Calculated properties

compound & space group & case & method & remark & result \\
\hline
Te$_{2}$W & - & freestanding sheet, under an in-plane biaxial strain of -0.75% & DFT-PBE & - & vacuum work function 4.35 eV \\
filled skutterudite BaFe$_{4}$Sb$_{12}$ & - & - & DFT-PBE & - & net magnetic moment μ 0.11 μB per atom \\
AlCoCu & P3m1 & - & DFT-PBE & - & DOS within ~0.2 eV of E$_{F}$ 0.827 states/eV per atom; mean magnitude of the group velocity on the Fermi surface 2.603 10⁵ m/s; spin polarisation of the electronic states near the Fermi level -47.65 %; maximum atom-resolved spin moment 1.049 Bohr magnetons \\
AlCuNi & P3m1 & - & DFT-PBEsol & - & frequency of the lowest Γ-point optical mode (negative values denote imaginary frequencies) 111.2 cm⁻¹ \\
ordered MoS$_{1.5}$Se$_{0.5}$ & P3m1 & +3% uniaxial strain parallel to [1$\bar{1}$00] & MACE-MPA-0+D3(BJ) (machine-learned potential) & - & frequency of the lowest Γ-point optical mode (negative values denote imaginary frequencies) 22.04 cm⁻¹ \\
C$_{5}$Si$_{11}$ & Pm & - & DFT-PBE & - & cell volume per atom 14.4 Å^3/atom \\
RuCoB2 & P21/m & on the lattice of FeCoB2 & DFT-PBEsol & - & DOS within ~0.2 eV of E$_{F}$ 0.714 states/eV per atom \\
BrSbTa & P3m1 & - & PBE+D3(BJ) & doubtful & DOS within ~0.2 eV of E$_{F}$ 0.472 states/eV per atom \\
ordered Sc$_{0.25}$In$_{0.75}$N & Pm$\bar{3}$m & under biaxial strain of -4.5% in the (001) plane & DFT-PBEsol & - & frequency of the lowest Γ-point optical mode (negative values denote imaginary frequencies) -123.9 cm⁻¹ \\
MoReS$_{4}$ & Cm & - & PBE+D3(BJ) & - & lattice parameter along the a axis 12.15 Å; lattice parameter b 3.119 Å; c 5.461 Å; mass per unit volume 6.662 g/cc; average nearest-neighbor distance 2.386 Å; conventional unit cell angle β 98.71 deg \\
BaCaCd$_{2}$O$_{4}$ & P4/mmm & - & DFT-r2SCAN & - & DOS within ~0.2 eV of E$_{F}$ 0.072 states/eV per atom \\
ordered Hg$_{0.2}$Mg$_{0.8}$Te & I$\bar{4}$ & - & LAK & - & electron effective mass m* 0.23 m_0 \\